1. ordered In0.5Ga0.5N (P-4m2), uniaxial strain ∥ [100]: -1%: GFN1-xTB (tight binding) strain energy per atom 0.506 meV per atom, applied uniaxial stress (σ > 0 for tension) -1.100 GPa
2. B4 Co3 Fe3 O12 (R3): PBE+U calculated lowest unoccupied minus highest occupied band energy on the Brillouin-zone sampling grid (can exceed the band gap, 0 if smaller than 0.1 eV) 2.84 eV
3. WMo4S10 (Cm): GFN1-xTB (tight binding) calculated lowest direct bandgap 1.520 eV; vs measured: Mo0.8W0.2S2 (alloy, P63/mmc): optical gap 1.82 eV (monolayer, PL emission energy, photoluminescence)
4. marcasite-type OsP2 (Pnnm): PBEsol (remark: doubtful) ε(0) 30.0
5. Ni3 Pd1 Si2 (P-3m1), at 3 gigapascals: PBEsol near-Fermi-level density of states (DOS, window half-width ≈ 0.2 eV) 0.546 states/eV per atom
6. Hf1 Se4 Sn1 (R-3m), at 6 gigapascals: PET-MAD-S 1.6 (machine-learned potential) volume 21.0 Å^3/atom
7. Cu1 F4 In1 (Cmmm): PBEsol largest local spin magnetic moment μ_spin 0.149 Bohr magnetons
8. ordered ZnSe0.5Te0.5 (P3m1): PET-OMat-S (machine-learned potential) lowest zone-centre optic mode frequency (negative when imaginary) 42.79 cm^-1